Simulation summary

According to r2SCAN on r2SCAN+rVV10 geometries, intact adsorbed tBuNH2 on Ru(0001), with a quarter layer of O in hcp hollows (2×2) (coverage 0.99 per nm²) has a post-adsorption work function φ of 4.17 eV.